| formula | symmetry | functional | permittivity at 633 nm (ε1) | permittivity at 633 nm (ε2) |
|---|---|---|---|---|
| CaLaPd4 | F-43m, #216 | DFT (r2SCAN) | -8.7 | 18 |
| Y2NiCuC | P4/mmm, #123 | DFT (r2SCAN) | 1.6 | 13 |
| RhPdAgIn | F-43m, #216 | DFT (r2SCAN) | -3.5 | 17 |
| VCoRuRh | Pmmm | DFT (r2SCAN) | -11 | 52 |
| MgPt5Ga | P4/mmm, #123 | DFT (r2SCAN) | -6.1 | 21 |
| BaCaPd2In2 | P-3m1, #164 | DFT (r2SCAN) | -5.9 | 12 |
| NaTiSe2 | R-3m, #166 | DFT (r2SCAN) | 7.7 | 0.76 |
| La2YRh4As3 | P-4m2, #115 | DFT (r2SCAN) | 11 | 19 |
| ScPdPtGa | F-43m | DFT (r2SCAN) | -6.9 | 9.1 |
| Mg4Pt5Zn | P4/mmm | DFT (r2SCAN) | -9.5 | 17 |
| Li2Cu2HfTe4 | C2/m | r2SCAN+rVV10 | 8.7 | 12 |
| Co2Pt3 | I4/mmm | DFT (r2SCAN) | -14 | 27 |